First-principles data

With r2SCAN ΔSCF on r2SCAN+rVV10 geometries, we obtain for a Mo atom (bonded to 6 C, and to 2 Cu of the surface) of intact adsorbed Mo(CO)6 on clean Cu2O(111) surface (coverage 0.81 per nm²) (remark: not checked against measurements; another termination may be more stable; the surface is metastable, as it has a lower form; partly dissociated, with a bond stretched by over 18%; includes a rearrangement of the slab; a bond of the surface opens; less sure for a transition metal in a compound) an initial-state part of the Mo 3d5/2 shift (relative to Mo bonded to 6 C in gaseous hexacarbonylmolybdenum) of 0.73 eV.
With r2SCAN ΔSCF on r2SCAN+rVV10 geometries, we obtain for a Mo atom (in Cl2MoO2; bonded to 2 O and 2 Cl, and to 2 F of the surface) of reacted MoO2Cl2 (turned into Cl2FMoO2 (with F from the slab, on F and Ti)) on anatase TiO2(101) fluorinated to 5.2 terminal and 5.2 bridging F per nm² (coverage 0.86 per nm²) (remark: not checked against measurements; other products may be lower; less sure for a transition metal in a compound) a Mo 3d5/2 core-level shift in the initial-state approximation, referenced to Mo with 2 O and 2 Cl bonded neighbours in gaseous MoO2Cl2 of 2.13 eV.